DFT results

GaCu$_{2}$Ca$_{2}$ (space group Immm), (100)-oriented surface, 8.5 Å film by r2SCAN meta-GGA => surface energy per unit area 0.9 J m⁻²
Ti3Cu (space group P4/mmm), (110) surface, 8.1 Å film by DFT-LDA (remark: doubtful: it includes the strain energy of another functional's geometry) => surface energy per unit area 2.1 J m⁻²
HfWSi2C4 (space group P3m1), (11-20) surface, 8.0 Å film by PET-MAD-S 1.6 (machine-learned potential) => surface energy per unit area 1.9 J m⁻²
CaRbCO$_{3}$F (space group P$\bar{6}$m2), (11$\bar{2}$0)-oriented surface, 5.1 Å film by SevenNet-0 (machine-learned potential) => surface energy per unit area 0.4 J m⁻²
IrPTe (space group P2$_{1}$3), (001)-oriented surface, 9.0 Å film by DFT-LDA (remark: doubtful: it includes the strain energy of another functional's geometry) => surface energy per unit area 1.5 J m⁻²
AlNiRuNb (space group F$\bar{4}$3m), (110)-oriented surface, 4.3 Å film by DFT (PBEsol) => surface energy per unit area 2.1 J m⁻²
Ga$_{4}$Sc$_{2}$La (space group Immm), (100)-oriented surface, 6.1 Å film by PET-MAD-S 1.6 (machine-learned potential) => surface energy per unit area 1.3 J m⁻²
Ni$_{6}$W$_{7}$ (space group R$\bar{3}$m), (10$\bar{1}$1)-oriented surface, 8.1 Å film by MEAM (force field) => surface energy per unit area 3.2 J m⁻²